Computed values

Calculations on the breaking of the Si-N bond by HF2⁻(aq) in SiN_x modeled as the cluster Si(OH)3-NHSiH3 (3 additional explicit H₂O, etchant at 1 mol L⁻¹, associative reaction path) with ωB97M-V/SMD//B3LYP-D4 (remark: this method missed its lab check) yield a ΔE_elec of the product complex vs. separated reactants of -97.2 kJ mol⁻¹. With ωB97M-V/SMD//B3LYP-D4, we obtain for the aqueous cleavage of the Si-Ge bond of SiH(GeH3)F-GeH3 (a cluster model of SiGe) by HF2⁻ (3 further explicit waters, etchant at 1 mol/L, associative path) (remark: this method missed its lab check) a ΔE_elec of the product complex vs. separated reactants of -153.4 kJ mol⁻¹. With ωB97M-V/SMD//B3LYP-D4, we obtain for the aqueous cleavage of the Si-Si bond of SiH(OH)-SiH2 in the ring SiH(OH)(SiH2)3 (a cluster model of amorphous silicon) by F⁻ (3 additional explicit H₂O, etchant at 1 mol L⁻¹, associative reaction path) (remark: this method missed its lab check) a ΔE_elec of the product complex vs. separated reactants of -168.5 kJ mol⁻¹. With ωB97M-V/SMD//B3LYP-D4, we obtain for aqueous Sc-O scission with H3PO4 as the etching species (Sc(OH)F(H2O)-OSc(OH)2(H2O) cluster for Sc2O3) (3 added explicit waters, c(etchant) = 1 mol/L, via initial addition of the new group to the metal) (remark: this method missed its lab check; includes the metal's uptake of water; the metal may hold too few waters; forms with a further bridge, which can be much lower, were left out) a ΔE_elec of the product complex vs. separated reactants of -200.8 kJ mol⁻¹. Calculations on aqueous Si–N bond cleavage in Si(OH)3-NH2 (Si3N4 cluster model) by H2O with the assistance of NH3 (3 additional explicit H₂O, etchant at 1 mol L⁻¹, associative reaction path) with ωB97M-V/SMD//B3LYP-D4 (remark: this method missed its lab check) yield a ΔE_elec of the product complex vs. separated reactants of -95.2 kJ mol⁻¹. Calculations on the aqueous cleavage of the In-P bond of InCl2(H2O)-PH2 (a cluster model of InP) by H3PO4 (3 further explicit waters, etchant at 1 mol/L, a path on which the metal first binds the new group) with ωB97M-V/SMD//B3LYP-D4 (remark: this method missed its lab check; includes the metal's uptake of water; the metal may hold too few waters) yield a ΔE_elec of the product complex vs. separated reactants of -71.6 kJ mol⁻¹. With ωB97M-V/SMD//B3LYP-D4, we obtain for the aqueous reaction Al(OH)2(H2O)-OSi(OH)3 + NH3 (Al–O cleavage, Al silicate cluster model) (3 added explicit waters, c(etchant) = 1 mol/L, via initial addition of the new group to the metal) (remark: this method missed its lab check; includes the metal's uptake of water; the metal may hold too few waters; forms with a further bridge, which can be much lower, were left out) a ΔE_elec of the product complex vs. separated reactants of -73.9 kJ mol⁻¹. With ωB97M-V/SMD//B3LYP-D4, we obtain for the aqueous cleavage of the Si-Si bond of SiH(OH)-SiH2 in the ring SiH(OH)(SiH2)4 (a cluster model of amorphous silicon) by HF (3 additional explicit H₂O, etchant at 1 mol L⁻¹, associative reaction path) (remark: this method missed its lab check) a ΔE_elec of the product complex vs. separated reactants of -147.8 kJ mol⁻¹. With ωB97M-V/SMD//B3LYP-D4, we obtain for the wet-etch step in which aqueous HF2⁻ breaks the Si-Ge bond of the SiGe cluster model SiF3-GeH3 (3 additional explicit H₂O, etchant at 1 mol L⁻¹, associative reaction path) (remark: this method missed its lab check; a structure keeps a stray imaginary mode) a ΔE_elec of the product complex vs. separated reactants of -209.1 kJ mol⁻¹. Calculations on the aqueous cleavage of the Si-O bond of Si(OH)3-OPO(OH)2 (a cluster model of phosphosilicate glass) by HF with H3O⁺ (associative reaction path, 1 M etchant as a preformed complex, 3 added explicit waters) with ωB97M-V/SMD//B3LYP-D4 (remark: this method missed its lab check) yield a ΔE_elec of the product complex vs. separated reactants of -102.0 kJ mol⁻¹. With ωB97M-V/SMD//B3LYP-D4, we obtain for the aqueous-phase reaction of HF plus H3O⁺ with the aluminum silicate model cluster Al(OH)2(H2O)–OSi(OH)3 that breaks the Al–O bond (via initial addition of the incoming ligand to the metal, 1 M etchant as a preformed complex, 3 added explicit waters) (remark: this method missed its lab check; includes the metal's uptake of water; the metal may hold too few waters; forms with a further bridge, which can be much lower, were left out) a ΔE_elec of the product complex vs. separated reactants of -131.5 kJ mol⁻¹. With ωB97M-V/SMD//B3LYP-D4, we obtain for ethylenediamine-assisted hydrolysis of the Si–Ge bond in Si(GeH3)(OH)2-GeH3 (SiGe cluster model) in aqueous solution (3 additional explicit H₂O, etchant at 1 mol L⁻¹, associative reaction path) (remark: this method missed its lab check) a ΔE_elec of the product complex vs. separated reactants of -149.3 kJ mol⁻¹. Calculations on the aqueous Ge–Si cleavage reaction between HF2⁻ and Ge(OSiH3)3-SiH3 (a molecular model of SiGe with a native oxide overlayer) (3 additional explicit H₂O, etchant at 1 mol L⁻¹, associative reaction path) with ωB97M-V/SMD//B3LYP-D4 (remark: this method missed its lab check) yield a ΔE_elec of the product complex vs. separated reactants of -96.6 kJ mol⁻¹. With ωB97M-V/SMD//B3LYP-D4, we obtain for Si–O scission in Si(OH)3-OH by NH3(aq) (3 additional explicit H₂O, etchant at 1 mol L⁻¹, associative reaction path) (remark: this method missed its lab check) a ΔE_elec of the product complex vs. separated reactants of -33.8 kJ mol⁻¹. Calculations on the wet-etch step in which HF and H3O⁺ in water jointly break the Si-O bond of the SiO2 cluster model Si(OSiH3)F2-OSiH3 (associative reaction path, 1 M etchant as a preformed complex, 3 added explicit waters) with ωB97M-V/SMD//B3LYP-D4 (remark: this method missed its lab check) yield a ΔE_elec of the product complex vs. separated reactants of -35.3 kJ mol⁻¹. Calculations on Si–N bond cleavage by HF together with H3O⁺ in the silicon nitride cluster model Si(NHSiH3)2(OH)-NHSiH3 in aqueous solution (associative reaction path, 1 M etchant as a preformed complex, 3 added explicit waters) with ωB97M-V/SMD//B3LYP-D4 (remark: this method missed its lab check) yield a ΔE_elec of the product complex vs. separated reactants of -137.1 kJ mol⁻¹. With ωB97M-V/SMD//B3LYP-D4, we obtain for the aqueous-phase reaction of OH⁻ with SiH2(OH)-SiH2SiH3 (Si cluster model) that breaks the Si-Si bond (3 additional explicit H₂O, etchant at 1 mol L⁻¹, associative reaction path) (remark: this method missed its lab check) a ΔE_elec of the product complex vs. separated reactants of -167.1 kJ mol⁻¹. Calculations on the aqueous cleavage of the Ge-N bond of Ge(OH)3-NHGe(OH)3 (a cluster model of the oxidised surface of a nitride of Ge) by H2O2 (keeping its O-O bond) (3 further explicit waters, etchant at 1 mol/L, associative path) with ωB97M-V/SMD//B3LYP-D4 (remark: this method missed its lab check) yield a ΔE_elec of the product complex vs. separated reactants of -59.5 kJ mol⁻¹. Calculations on the aqueous cleavage of the Si-N bond of Si(NH2)2F-NHSiH3 (a cluster model of silicon nitride) by H2PO4⁻ (3 further explicit waters, etchant at 1 mol/L, associative path) with ωB97M-V/SMD//B3LYP-D4 (remark: this method missed its lab check; a structure keeps a stray imaginary mode) yield a ΔE_elec of the product complex vs. separated reactants of -115.2 kJ mol⁻¹. Calculations on the aqueous cleavage of the Si-Si bond of SiH2-SiH2 in the ring SiH2(SiH2)5 (a cluster model of amorphous silicon) by water (pure water, 3 explicit water molecules added, via the associative pathway) with ωB97M-V/SMD//B3LYP-D4 (remark: this method missed its lab check) yield a ΔE_elec of the product complex vs. separated reactants of -78.4 kJ mol⁻¹. Calculations on the aqueous cleavage of the Si-Si bond of SiF3-SiH3 (a cluster model of silicon) by HF2⁻ (3 further explicit waters, etchant at 1 mol/L, associative path) with ωB97M-V/SMD//B3LYP-D4 (remark: this method missed its lab check) yield a ΔE_elec of the product complex vs. separated reactants of -228.6 kJ mol⁻¹. Calculations on the aqueous cleavage of the Si-O bond of Si(OH)2-O in the ring Si(OH)2O(SiH2O)2 (a cluster model of strained SiO2) by water (pure water, 3 explicit water molecules added, via the associative pathway) with ωB97M-V/SMD//B3LYP-D4 (remark: this method missed its lab check) yield a ΔE_elec of the product complex vs. separated reactants of -43.2 kJ mol⁻¹. With ωB97M-V/SMD//B3LYP-D4, we obtain for the breaking of the Si-N bond by OH⁻(aq) in SiN_x modeled as the cluster Si(NHSiH3)2(OH)-NHSiH3 (3 additional explicit H₂O, etchant at 1 mol L⁻¹, associative reaction path) (remark: this method missed its lab check) a ΔE_elec of the product complex vs. separated reactants of -102.2 kJ mol⁻¹. Calculations on the wet-etch step in which aqueous NH2O⁻ breaks the Si-Ge bond of the SiGe cluster model Si(GeH3)(OH)2-GeH3 (3 additional explicit H₂O, etchant at 1 mol L⁻¹, associative reaction path) with ωB97M-V/SMD//B3LYP-D4 (remark: this method missed its lab check) yield a ΔE_elec of the product complex vs. separated reactants of -162.9 kJ mol⁻¹. With ωB97M-V/SMD//B3LYP-D4, we obtain for SiH(SiH3)2–GeH3 + H2O (aqueous Si–Ge cleavage, SiGe cluster model) (direct mechanism in pure water, no adduct, 3 extra explicit H2O) (remark: this method missed its lab check) a ΔE_elec of the product complex vs. separated reactants of -54.9 kJ mol⁻¹. Calculations on Si-N bond breaking by aqueous N(CH3)4⁺/OH⁻ etchant in the Si nitride model cluster Si(NHSiH3)3-NH2 (associative reaction path, 1 M etchant as a preformed complex, 3 added explicit waters) with ωB97M-V/SMD//B3LYP-D4 (remark: this method missed its lab check) yield a ΔE_elec of the product complex vs. separated reactants of -123.7 kJ mol⁻¹. Calculations on the aqueous cleavage of the Si-N bond of Si(NH2)3-NHSiH3 (a cluster model of silicon nitride) by NH2OH (by its O) (3 additional explicit H₂O, etchant at 1 mol L⁻¹, associative reaction path) with ωB97M-V/SMD//B3LYP-D4 (remark: this method missed its lab check) yield a ΔE_elec of the product complex vs. separated reactants of -99.8 kJ mol⁻¹. With ωB97M-V/SMD//B3LYP-D4, we obtain for the aqueous cleavage of the Si-O bond of Si(OH)3-OSiH3 (a cluster model of SiO2) by water (helped by NH4⁺) (3 further explicit waters, etchant at 1 mol/L, associative path) (remark: this method missed its lab check) a ΔE_elec of the product complex vs. separated reactants of -37.0 kJ mol⁻¹. Calculations on the aqueous cleavage of the Si-O bond of Si(OSiH3)2(CH3)-OSiH3 (a cluster model of a low-k organosilicate) by water (helped by H2PO4⁻) (3 additional explicit H₂O, etchant at 1 mol L⁻¹, associative reaction path) with ωB97M-V/SMD//B3LYP-D4 (remark: this method missed its lab check) yield a ΔE_elec of the product complex vs. separated reactants of -31.8 kJ mol⁻¹. Calculations on the aqueous oxidation of the Ge-Si bond of GeH(SiH3)(OH)-SiH3 (a cluster model of SiGe) by H2O2 (3 further explicit waters, etchant at 1 mol/L, multistep oxidation) with ωB97M-V/SMD//B3LYP-D4 (remark: this method missed its lab check) yield a ΔE_elec of the product complex vs. separated reactants of -492.5 kJ mol⁻¹. With ωB97M-V/SMD//B3LYP-D4, we obtain for the aqueous cleavage of the Si-O bond of Si(OH)-O at a corner of the prism Si6O9, on the edge between its two triangles, whose other corners bear H (a cluster model of SiO2) by acid hydrolysis with H3O⁺ (3 additional explicit H₂O, etchant at 1 mol L⁻¹, associative reaction path) (remark: this method missed its lab check; probably too high, as the hydronium must stay beside the bond) a ΔE_elec of the product complex vs. separated reactants of -27.4 kJ mol⁻¹.